compound, case, functional, remark, indium-115 quadrupolar coupling C_Q [MHz], EFG asymmetry parameter η
amorphous InGaZnO4 (a-InGaZnO4), "In atom (with a share of the trapped electrons; neighbours O at 2.13, 2.16 and 2.18 Å; nearest metal In at 2.80 Å; 3.43 Å from the defect) at interstitial H (charge -1; as a hydroxyl; nearest metals Zn at 2.2 Å, Ga at 2.4 Å, Ga at 2.6 Å, In at 2.7 Å and Ga at 3.1 Å)", LAK on r²SCAN geometries, "such values missed their lab check, which had only other elements; a learned potential made the glass; the structure isn't a minimum in HSE06; metals trap two of the electrons, and in HSE06 such forms are almost never as stable as charge +1; includes a lasting rearrangement of the glass", -272, 0.78